Computed values

According to WC, trigonal Cd2BaO3 [P-3m1, no. 164] (same cell size and shape as SrCd2O3) has a computed Eg of 1.03 eV.
At the PBE0 level, triclinic V2Mn3O8 [P-1, no. 2] shows a total magnetic moment per atom of 1.15 μB/atom.
At the DFT (PBEsol) level, ScAgGa [P-6m2] (+1.5% uniaxial strain along [1-100]) (remark: without LO-TO splitting) shows a highest Γ-point phonon frequency of 214 cm⁻¹.
Experimentally, unstrained MnB2 (AlB2 type, P6/mmm) has a saturation moment per atom of 0.0633 μB. According to MS2, AlB2-type MnB2 (uniaxial [1-100] strain of -0.75%) has a total magnetic moment per atom of 0.00 μB/atom.
At the SevenNet-l3i5 (machine-learned potential) level, MgZnSe2 [R3m] (-3.6% biaxial strain in the (0001) plane, other dimensions held) shows a strain energy of 24.15 meV/atom and a mean in-plane stress σ∥ (positive = tensile) of -4.599 GPa.
According to vdW-DF3-opt2, Mo3S2Te4 [P3m1] has a cell volume per atom of 22.7 Å3/atom.
According to hybrid DFT (HSE06), rhombohedral Al3VZr2 [R-3m, no. 166] (uniaxial [0001] strain of -2.4%) has a computed Eg of 0.00 eV.
According to DFT (PBEsol), monoclinic Pb2Hg2AsP2Sb [C2, no. 5] (remark: doubtful: two programs disagree under PBEsol) has a cell volume per atom of 29.4 Å3/atom.
At the AM05 level, rhombohedral HgCd4S2Se3 [R3m, no. 160] shows a computed direct band gap of 0.240 eV.
At the LC-ωPBE level, tetragonal SnZnAg2S4 [I-4, no. 82] (at 8 gigapascals) shows a cell volume per atom of 20.4 Å3/atom.
According to GW (G0W0 from r²SCAN), triclinic Nb2N2SO [P-1, no. 2] has a computed Eg of 0.96 eV.
At the hybrid DFT (HSE06) level, rhombohedral ordered GaP0.6Sb0.4 [R3m, no. 160] shows a computed direct band gap of 0.398 eV.
At the HISS level, tetragonal MnSb2 [I4/mcm, no. 140] (remark: doubtful) shows an electron spin polarization in an energy window around EF of 6.54 %.
According to DFT (r2SCAN), MgBeSn2As4 [I-4] has a mass per unit volume of 4.770 g/cc, an average nearest-neighbor distance ⟨dNN⟩ of 2.415 angstrom, a unit-cell parameter a of 5.809 angstrom, a length of lattice vector c of 11.77 angstrom and a mean bond length between the Sn site and its 4 nearest neighbours of 2.629 angstrom.
According to MS0, trigonal Co2TaAs2 [P-3m1, no. 164] (same cell size and shape as TaCo2P2) has an average DOS within approximately ±0.2 eV of the Fermi level of 0.435 states/eV per atom.
According to DFT (PBEsol), tetragonal Au2Ba5O8 [I4/mmm, no. 139] has a cell volume per atom of 17.0 Å3/atom.
According to hybrid DFT (HSE06), tetragonal Y3Si2 [P4/mbm, no. 127] (remark: without LO-TO splitting) has a highest Γ-point phonon frequency of 311 cm⁻¹.
According to hybrid DFT (HSE06), CdSnZn2Te4 [I-4] (+1.5% uniaxial strain along [001]) has a computed direct band gap of 1.820 eV, a strain energy of 0.464 meV/atom and a stress along the uniaxial loading direction (positive for tension) of 0.297 GPa.
According to r²SCAN+rVV10, trigonal Y2CaTe3 [P-3m1, no. 164] has an average DOS within approximately ±0.2 eV of the Fermi level of 0.383 states/eV per atom.
According to DFT (LDA), Ru2Si [Fm-3m] (at 4 GPa) has a lowest Γ-point phonon frequency excluding acoustic modes (imaginary reported as negative) of 202.3 cm⁻¹.
At the DFT (r2SCAN) level, tetragonal Ga3Co4Fe [P4/mmm, no. 123] shows a cell volume per atom of 11.6 Å3/atom.
According to HSE12s, Al2PSb [C2/m] (on the lattice of Ga2PSb) (remark: without LO-TO splitting) has a highest Γ-point phonon frequency of 304 cm⁻¹.
According to B1WC, trigonal ZnCd2S3 [P3m1, no. 156] has a computed direct band gap of 2.179 eV.
At the hybrid DFT (HSE06) level, rhombohedral In2YCsBr6 [R3, no. 146] shows an enthalpy of formation of -1.58 eV per atom.
According to DFT (PBEsol), W3Rh2Pt [P3m1] has a ρλ along the c-axis of 17.01 10⁻¹⁶ Ω m².
At the DD-r²SCANH level, H3F2 [P1] (at 4.5 GPa) shows a computed direct band gap of 14.86 eV.
According to DFT (PBEsol), monoclinic Zn3CdSe3Te [Cm, no. 8] (remark: without LO-TO splitting) has a highest Γ-point phonon frequency of 202 cm⁻¹.
According to DFT (r2SCAN), orthorhombic InAl2Co3Ir3Sc3 [Imm2, no. 44] has an enthalpy of formation of -0.68 eV per atom.
Experimentally, MgSiN2 (Pna21) has a density of 3.12 g/cm³ (X-ray density, X-ray powder diffraction). At the DFT (r2SCAN) level, chalcopyrite MgSiN2 shows a mass per unit volume of 3.167 g/cc, an average nearest-neighbor distance ⟨dNN⟩ of 1.835 angstrom, a unit-cell parameter a of 4.588 angstrom, a length of lattice vector c of 8.013 angstrom and a mean bond length between the N site and its 2 nearest neighbours of 1.750 angstrom.
According to PET-MAD-S 1.6 (machine-learned potential), trigonal Ga4B2As5Sb [P3m1, no. 156] has a lowest Γ-point phonon frequency excluding acoustic modes (imaginary reported as negative) of 43.85 cm⁻¹.
According to DFT (PBEsol), rhombohedral Zn3Hg2Se4Te [R3m, no. 160] (under biaxial strain of -1% in the (0001) plane) has a cell volume per atom of 25.7 Å3/atom.
At the LDA (VWN) level, Ba2IrZnO6 [Fm-3m] (at 12 GPa) (remark: not the ground state) shows an average DOS within approximately ±0.2 eV of the Fermi level of 0.691 states/eV per atom, an electron spin polarization in an energy window around EF of 20.27 % and a largest atomic spin magnetic moment of 0.658 μ_B.